{"formula": "SiAs4S8", "sg": "F-43m", "xc": "r2SCAN+rVV10, without spin-orbit coupling, at 300 K", "conduction-band density of states effective mass [m0]": 0.92, "valence-band DOS effective mass [m0]": 2.79}